First-principles data

## PuIr3B2 (P6/mmm)
DFT (r2SCAN) results
remark: doubtful: it includes the strain energy of another functional's geometry
enthalpy of formation: -0.69 eV atom⁻¹

## AlWNbTa (P4mm), 3 + 3 superlattice
MS-B86bl results
remark: doubtful: it includes the strain energy of another functional's geometry
enthalpy of formation: -0.11 eV atom⁻¹

## Pt₃Rb₂Se₄ (Fmmm)
DFT-PBEsol results
enthalpy of formation: -0.65 eV atom⁻¹

## silver aluminum selenide (AgAlSe₂) (Pmn2₁)
PET-OMat-S (machine-learned potential) results
enthalpy of formation: -0.53 eV atom⁻¹

## PdNbTa (P4/mbm), 1 + 1 superlattice
SCAN results
enthalpy of formation: -0.14 eV atom⁻¹

## Sc4Au2ZnAl (R-3m)
MACE-MPA-0 (machine-learned potential) results
enthalpy of formation: -0.59 eV atom⁻¹

## ZrNb2MoS8 (Cm)
DFT (LDA) results
remark: doubtful: it includes the strain energy of another functional's geometry
enthalpy of formation: -1.39 eV atom⁻¹

## ZrSn (Cmcm)
DFT-PBEsol results
enthalpy of formation: -0.54 eV atom⁻¹

## SnCr₆Ge (P-6m2), 1 + 1 superlattice
DFT (r2SCAN) results
enthalpy of formation: 0.40 eV atom⁻¹

## TaMoCoRh (Pmmm)
DFT-PBEsol results
enthalpy of formation: -0.20 eV atom⁻¹

## Cu₃CoCd₄ (P4/mmm)
PET-OMat-S (machine-learned potential) results
enthalpy of formation: 0.14 eV atom⁻¹

## Bi₄TeSeS (R3m), 1 + 1 superlattice
r2SCAN+D3(BJ) results
enthalpy of formation: -0.29 eV atom⁻¹

## Rb₂TeSeS₄ (P1)
DFT (r2SCAN) results
enthalpy of formation: -0.62 eV atom⁻¹

## GaInFe₂Ru₂Cr₂ (P-4m2), 1 + 1 superlattice
N12 results
enthalpy of formation: 0.04 eV atom⁻¹

## Al₄Rh (I4/m)
DFT (r2SCAN) results
enthalpy of formation: -0.45 eV atom⁻¹

## InNi₂La (Pmma)
PET-OMat-S (machine-learned potential) results
enthalpy of formation: -0.43 eV atom⁻¹

## SrY2S4 (P2/m)
DFT-PBEsol results
enthalpy of formation: -2.14 eV atom⁻¹

## AgCs₂F₅ (P4/mmm)
DFT (r2SCAN) results
enthalpy of formation: -2.18 eV atom⁻¹

## Ru₄SiGe (Pmc2₁), 1 + 1 superlattice
MS-PBEl results
remark: doubtful: it includes the strain energy of another functional's geometry
enthalpy of formation: -0.26 eV atom⁻¹

## Bi₂Ag₂Sr₂Se₃S₃ (P-1), 2 + 2 superlattice
DFT (r2SCAN) results
enthalpy of formation: -0.99 eV atom⁻¹

## SnZrSe₂S₂ (P-4), 2 + 2 superlattice
PET-OMat-S (machine-learned potential) results
enthalpy of formation: -0.71 eV atom⁻¹

## Bi₂PbSnO₄Cl₂ (Amm2)
DFT (LDA) results
remark: doubtful: it includes the strain energy of another functional's geometry
enthalpy of formation: -1.50 eV atom⁻¹

## α-diplatinum silicide
WC results
enthalpy of formation: -0.68 eV atom⁻¹
observed: formation enthalpy = -213.4 kJ/mol

## tetragonal dichromium boride
r2SCAN+rVV10 results
enthalpy of formation: -0.24 eV atom⁻¹

## V₄Ta₂TiZrGe₄ (Pmm2), 2 + 2 superlattice
DFT (r2SCAN) results
enthalpy of formation: -0.57 eV atom⁻¹

## Rb2Pt3S4 (Fmmm)
WC results
remark: doubtful: it includes the strain energy of another functional's geometry
enthalpy of formation: -0.74 eV atom⁻¹

## sodium metasilicate (Na₂SiO₃) (Cmc2₁)
hybrid DFT (HSE06) results
enthalpy of formation: -2.47 eV atom⁻¹
observed: formation enthalpy = -1556.7 kJ/mol (298 K)

## NiY (P6₃/mmc)
r2SCAN+rVV10 results
enthalpy of formation: -0.29 eV atom⁻¹

## Lu2SbBi (R-3m)
AM05 results
remark: doubtful: it includes the strain energy of another functional's geometry
enthalpy of formation: -0.84 eV atom⁻¹

## CdZnBa₄ (P4/nmm), 2 + 2 superlattice
hybrid DFT (HSE06) results
remark: doubtful: it includes the strain energy of another functional's geometry
enthalpy of formation: -0.18 eV atom⁻¹

## GaAlSe₃ (Pmm2), 2 + 2 superlattice
hybrid DFT (HSE06) results
enthalpy of formation: -0.84 eV atom⁻¹

## CaPd2SnSi (I4mm)
optB88-vdW results
remark: doubtful: it includes the strain energy of another functional's geometry
enthalpy of formation: -0.58 eV atom⁻¹